Computed values

body-centered cubic tungsten, Ta as a dilute alloying solute by r2SCAN meta-GGA -> solution energy of Ta on the W site -0.51 eV, solution energy of Ta on the W site at saturation -0.06 eV, volume change per Ta atom substituting for W 1.7 Å3